DFT results

- CaAgSiGe2 (I4mm, No. 107): DFT-r2SCAN mass per unit volume 5.301 g cm⁻³, average distance from each atom to its closest neighbor 2.662 Å, lattice constant a 4.383 Å, length of lattice vector c 10.48 Å, average distance from the Ag site to its 5 nearest neighbors 2.607 Å
- Ti-Mo-Ga compound Ti2MoGa (P4/mmm, No. 123): DFT-r2SCAN mass per unit volume 6.896 g cm⁻³, average distance from each atom to its closest neighbor 2.723 Å, lattice constant a 3.248 Å, length of lattice vector c 5.967 Å, average distance from the Ga site to its 14 nearest neighbors 2.937 Å